Computed values

| Crystal | System | Functional | Remark | Harmonic normal-mode frequency [cm^-1] |
|---|---|---|---|---|
| amorphous SiO2 surface model (OH coverage = 4.1 nm⁻²) | band of the bend of OH bonded to Si (the highest in wavenumber of 3 such; one mode per cell) at the reacting site before the step O-H* + (O)2Hf(C5H5)(NMe2)* → (O)3Hf(C5H5)* + HNMe2 (earlier: HfCp(NMe2)3 binds at O-H and loses NMe2 as HNMe2, then the grafted group loses NMe2 as HNMe2 to another O-H), 1.5 nm² cell | r²SCAN+rVV10 | such values missed their lab check in r2SCAN+rVV10; one small patch, and a learned potential made the glass | 1141 |